Computed values

## half-Heusler NbCoSb, +2.4% biaxial strain in the (001) plane
PET-OMAD-S (machine-learned potential) results
strain energy per atom: 15.23 meV atom⁻¹
average in-plane stress (tensile positive): 5.816 GPa

## In3GaTeSe3 (space group P3m1), -3.6% uniaxial strain along [1-100]
PBE+D3(BJ) results
strain energy per atom: 6.325 meV atom⁻¹
tension-positive uniaxial stress: -1.911 GPa

## antimony tritelluride (space group R-3m), +1% biaxial strain in the (0001) plane
PBE+D3(BJ) results
strain energy per atom: 1.336 meV atom⁻¹
average in-plane stress (tensile positive): 0.686 GPa

## Pd3PtSe4S4 (space group P-1), +3% biaxial strain in the (001) plane, other dimensions held
DFT-PBEsol results
remark: doubtful
strain energy per atom: 22.49 meV atom⁻¹

## BeZnS2 (space group P3m1), +3% biaxial strain in the (0001) plane
DFT-PBE results
strain energy per atom: 14.74 meV atom⁻¹
average in-plane stress (tensile positive): 4.490 GPa

## Ta3Nb4N7 (space group I4/mmm), -1% biaxial strain in the (001) plane
MACE-MPA-0 (machine-learned potential) results
strain energy per atom: 3.254 meV atom⁻¹
average in-plane stress (tensile positive): -4.846 GPa

## InGa3Se3S (space group P3m1), +2.4% biaxial strain in the (0001) plane
SevenNet-l3i5+D3(BJ) (machine-learned potential) results
strain energy per atom: 8.770 meV atom⁻¹
average in-plane stress (tensile positive): 2.245 GPa

## ThRu3Si2 (space group P6/mmm), +2% biaxial strain in the (11-20) plane
DFT-PBEsol results
remark: doubtful
strain energy per atom: 14.62 meV atom⁻¹

## GaAlBAs3 (space group P3m1), +1.6% biaxial strain in the (0001) plane, other dimensions held
SevenNet-0 (machine-learned potential) results
strain energy per atom: 4.798 meV atom⁻¹
average in-plane stress (tensile positive): 2.321 GPa

## SrCaCd4Sb4 (space group P-3m1), -1% biaxial strain in the (0001) plane
MACE-MPA-0 (machine-learned potential) results
strain energy per atom: 1.514 meV atom⁻¹
average in-plane stress (tensile positive): -0.803 GPa

## Mg2SnSiN4 (space group I-4), +3% biaxial strain in the (100) plane, other dimensions held
MACE-MPA-0+D3(BJ) (machine-learned potential) results
strain energy per atom: 21.30 meV atom⁻¹
average in-plane stress (tensile positive): 8.685 GPa

## TaW3Se8 (space group Pmm2), +3% biaxial strain in the (010) plane, other dimensions held
PBE+D3(BJ) results
strain energy per atom: 24.46 meV atom⁻¹
average in-plane stress (tensile positive): 6.126 GPa

## WMoO6 (space group P4/nmm), +1% biaxial strain in the (001) plane
DFT-PBE results
strain energy per atom: 3.306 meV atom⁻¹
average in-plane stress (tensile positive): 3.846 GPa

## SnGeSeTe (space group Amm2), -1.5% biaxial strain in the (001) plane
DFT-PBE results
strain energy per atom: 5.279 meV atom⁻¹
average in-plane stress (tensile positive): -2.031 GPa

## W2Mo2S3Se5 (space group Cm), +2% biaxial strain in the (100) plane, other dimensions held
PET-OMat-S+D3(BJ) (machine-learned potential) results
strain energy per atom: 11.03 meV atom⁻¹
average in-plane stress (tensile positive): 4.475 GPa

## Cu2InGaSe4 (space group I-4), -1.5% biaxial strain in the (001) plane
DFT-PBE results
strain energy per atom: 2.394 meV atom⁻¹
average in-plane stress (tensile positive): -1.025 GPa

## Al3PAs2 (space group I-4m2), -2.25% uniaxial strain along [100], other dimensions held
RPBE results
strain energy per atom: 5.032 meV atom⁻¹
tension-positive uniaxial stress: -3.139 GPa

## barium magnesium niobate (space group P-3m1), -3.6% uniaxial strain along [0001], other dimensions held
SevenNet-l3i5 (machine-learned potential) results
strain energy per atom: 14.75 meV atom⁻¹
tension-positive uniaxial stress: -9.554 GPa

## W (space group Im-3m), +2% biaxial strain in the (001) plane
spline MEAM (force field) results
strain energy per atom: 21.49 meV atom⁻¹
average in-plane stress (tensile positive): 10.18 GPa

## Na2Cu4S3 (space group C2/m), -1.2% biaxial strain in the (010) plane
DFT-r2SCAN results
strain energy per atom: 1.409 meV atom⁻¹
average in-plane stress (tensile positive): -1.220 GPa

## L10 PtPd (space group P4/mmm), +1.5% biaxial strain in the (001) plane
EAM (force field) results
strain energy per atom: 4.082 meV atom⁻¹
average in-plane stress (tensile positive): 2.847 GPa

## MgCdSSe (space group P3m1), +2.4% biaxial strain in the (10-10) plane, other dimensions held
DFT-PBE results
strain energy per atom: 9.270 meV atom⁻¹
average in-plane stress (tensile positive): 2.400 GPa

## InGaAlSb3 (space group P3m1), +2.25% uniaxial strain along [1-100], other dimensions held
DFT-PBE results
strain energy per atom: 3.743 meV atom⁻¹
tension-positive uniaxial stress: 1.679 GPa

## HfSnGe2O8 (space group Cmm2), +2.25% biaxial strain in the (001) plane, other dimensions held
DFT-PBEsol results
strain energy per atom: 13.16 meV atom⁻¹
average in-plane stress (tensile positive): 8.568 GPa